- 2H-gallium(II) sulfide, two-dimensional crystal, thickness of 2 layers: PBE ionization energy 5.96 eV; vs experimental value: GaS (P63/mmc): ionisation energy = 6.5 eV
- VSn₂SSe₅ (Cm): LDA density of states within about 0.2 eV of the Fermi level 0.320 states/eV per atom